Simulation summary

ordered Hg0.5Zn0.5Te (P-4m2, No. 115) / r²SCAN0 / calculated smallest direct gap 1.836 eV
NaHSO4 (P21/c) / r²SCAN / calculated smallest direct gap 6.545 eV